Calculated properties

tungsten digermanide (WGe<sub>2</sub>) [I4/mmm], +4.5% shear strain between [100] and [001] / rSCAN / average DOS within approximately ±0.2 eV of the Fermi level 0.228 states/eV per atom / average electron speed at the Fermi level 4.943 10⁵ m/s
rutile ruthenium dioxide / revPBE / average DOS within approximately ±0.2 eV of the Fermi level 0.560 states/eV per atom
VGe<sub>2</sub>Sb [R3m], +0.8% biaxial strain in the (0001) plane / PBE / average DOS within approximately ±0.2 eV of the Fermi level 0.756 states/eV per atom / average electron speed at the Fermi level 2.473 10⁵ m/s
AgScTe<sub>2</sub> [P4/mmm], at 1 GPa / r2SCAN / average DOS within approximately ±0.2 eV of the Fermi level 0.349 states/eV per atom / average electron speed at the Fermi level 4.901 10⁵ m/s